As2S3 (P21/c): theory against experiment

Density. Calculations give 3.721 g/cm³ with PBE+D3(BJ) and 3.75 g/cm³ with HSE06+D3. Experiment gives 3.5 g/cm³ (orpiment) and 3.49 g/cm³ (auripigment (orpiment)).